First-principles data

According to r2SCAN, MoCrSi₂ (P2₁) (remark: doubtful) has a net spin moment of 0.4 Bohr magnetons per atom. According to PBE, CdSnO₃ (Cm) has an atomic volume of 13 Å^3/atom. According to GW (G0W0@PBE), AlBN2 (P3m1) has a calculated direct gap Eg,dir of 6.642 eV. At the GFN1-xTB (tight binding) level, ordered AlP₀.₅As₀.₅ (P3m1) (+1% biaxial strain parallel to (0001)) shows a strain energy of 1.851 meV atom⁻¹ and an average in-plane normal stress (+ tensile, − compressive) of 1.370 GPa. According to optB88-vdW, ordered ZnS₀.₅Se₀.₅ (Ima2) has an atomic volume of 22 Å^3/atom. At the PBE0 level, Na₃As (P6₃/mmc) shows a calculated direct gap Eg,dir of 1.414 eV. At the r2SCAN+D3(BJ) level, Cu2SeBr2 (Pmmm) shows an atomic volume of 26 Å^3/atom. According to PBEsol, In₂NSb (R3m) has a density of states N(E) averaged over approximately EF ± 0.2 eV of 0.359 states/eV per atom. According to rVV10, BN (P6₃/mmc) has a bulk modulus of 135 GPa. In experiments on it, the bulk modulus is 36.5 GPa (hexagonal (graphite-like), 300 K). According to r2SCAN, SnGe₂Si₃N₈ (Pm) ((010) in-plane biaxial strain of +2.4%, no out-of-plane cell relaxation) has a calculated E_gap of 2.6 eV. According to LDA, CaCu₂Si₂ (I4/mmm) (at a pressure of 8 GPa) has a volumetric change of -6.166 %. According to PBE, WCrB₈ (C2/m) (+1.2% biaxial strain parallel to (001)) has an atomic volume of 8 Å^3/atom. At the PBE level, AlZrTaC3 (C2/c) shows a formation enthalpy of -0.4 eV per atom. According to PBEsol, β-PdCu has a bulk modulus of 184 GPa. According to PBE+D3(BJ), AlBAs2 (P-6m2) (remark: without LO-TO splitting) has a highest optical phonon frequency at Γ of 568 cm-1. At the PBEsol level, ordered In₁.₅Ga₀.₅O₃ (R32) shows a formation enthalpy of -1.7 eV per atom.